Simulation summary

[rev-vdW-DF2] sublimation Hf2(C6H15NSi)2(NMe2)4(s) → Hf2(C6H15NSi)2(NMe2)4(g) (C6H15NSi has SMILES CC[Si]([N-2])(CC)CC), molecular crystal, SG P21/c, 2 f.u./primitive cell, hypothetical packing modeled on the Ti analog (remark: this method missed its lab check on differences between like compounds; probably too high, as the crystal has no thermal expansion or disorder): S_gas − S_solid at 298 K and 1 bar = 293 J/(mol K)